{"formula": "baddeleyite-type HfO2", "case": "substitutional Ca on the Hf site neighboring substitutional C on the O site, charge 0, spin 1, on the O site with 3 Hf at a mean 2.08 Å, about C1 symmetry, nucleus: Hf with 6 O at 2.10 to 2.17 Å and 1 C at 2.34 Å, 2.34 Å from the atom with the most spin", "xc": "r2SCAN on HSE06 geometries", "atomic spin population (Voronoi partitioning) [electrons]": 0.081}
{"formula": "diamond-cubic Ge", "sg": "#227", "case": "substitutional Ag dopant, at the measured lattice, charge -2, spin 1/2, about Cs symmetry, nucleus: Ge with 3 Ge at 2.41 to 2.45 Å and 1 Ag at 2.43 Å, 3.95 Å from the atom with the most spin, mean of 2 alike", "xc": "r2SCAN on HSE06 geometries", "remark": "probably depends on the cell's size; sensitive to the k-mesh", "atomic spin population (Voronoi partitioning) [electrons]": 0.052}
{"formula": "zinc-blende SiGe", "sg": "F-43m", "case": "Sn on Ge's site next to a vacancy of Si, an ordered alloy, charge -1, spin 1/2, about Cs symmetry, nucleus: Si with 3 Ge at 2.39 to 2.45 Å and 1 Sn at 2.73 Å, 4.25 Å from the atom with the most spin", "xc": "PBEsol on HSE06 geometries", "remark": "sensitive to the k-mesh", "atomic spin population (Voronoi partitioning) [electrons]": -0.006}
{"formula": "β-Si3N4", "case": "substitutional Hf on the Si site neighboring substitutional B on the Si site, charge 0, spin 1/2, about Cs symmetry, nucleus: Si with 4 N at 1.73 to 1.75 Å, 3.31 Å from the atom with the most spin, mean of 2 alike", "xc": "DD-PBE0 on HSE06 geometries", "atomic spin population (Voronoi partitioning) [electrons]": 0.000}
{"formula": "diamond cubic Si", "sg": "#227", "case": "substitutional Au dopant neighboring a substitutional Al dopant, charge 0, spin 1, about C3v symmetry, nucleus: Si with 4 Si at 2.35 to 2.36 Å, 5.94 Å from the atom with the most spin, mean of 6 alike", "xc": "r2SCAN on HSE06 geometries", "remark": "the ground state is unsure", "atomic spin population (Voronoi partitioning) [electrons]": 0.032}
{"formula": "α-quartz SiO2", "sg": "#154", "case": "substitutional Sn on the Si site neighboring substitutional Al on the Si site, charge 0, spin 1/2, about C1 symmetry, nucleus: Sn with 4 O at 1.89 to 1.98 Å, part of the defect, 1.98 Å from the atom with the most spin", "xc": "DD-PBE0 on HSE06 geometries", "remark": "HSE06, which gave the structure, may spread the hole too far", "atomic spin population (Voronoi partitioning) [electrons]": -0.007}
{"formula": "monoclinic ZrO2", "sg": "#14", "case": "substitutional Cd on the Zr site, charge -1, spin 1/2, about C1 symmetry, nucleus: Cd with 7 O at 2.16 to 2.48 Å, part of the defect, 2.48 Å from the atom with the most spin", "xc": "hybrid DFT (HSE06)", "remark": "this charge is never the stable one", "atomic spin population (Voronoi partitioning) [electrons]": 0.018, "N_s↑ − N_s↓ in the atom's PAW sphere [electrons]": -0.006, "atomic p spin population ρ_p (PAW sphere) [electrons]": -0.003, "integrated d spin density inside the atomic PAW sphere [electrons]": 0.023, "f-orbital spin population in the atom's PAW sphere [electrons]": 0.002}
{"formula": "4H-SiC", "case": "interstitial O neighboring substitutional Mg on the Si site, 4H polytype, charge +1, spin 1/2, on the quasi-cubic site of Si, about C1 symmetry, nucleus: Si with 4 C at 1.86 to 1.90 Å, 1.87 Å from the atom with the most spin", "xc": "r2SCAN on HSE06 geometries", "atomic spin population (Voronoi partitioning) [electrons]": 0.002}